[DFT (PBEsol)] WReO₆, nanosheet, in-plane εxx = εyy = -1%: separation of the outermost nuclei along the surface normal = 6.290 Å, maximum distance from O to its first-shell neighbors = 1.949 Å
[DFT (PBE)] AgP₂BiS₆, nanosheet, cell parameters taken from AgP₂BiSe₆: separation of the outermost nuclei along the surface normal = 3.461 Å, mean first-shell distance ⟨R⟩ for the S site = 2.058 Å
[DFT (PBE)] AuCl, nanosheet, cell parameters taken from AuBr: separation of the outermost nuclei along the surface normal = 3.650 Å
[DFT (PBEsol)] CaH₂O₂, nanosheet: separation of the outermost nuclei along the surface normal = 4.191 Å, cell length a = 3.582 Å, mean distance between the calcium site and the 6 closest atoms = 2.354 Å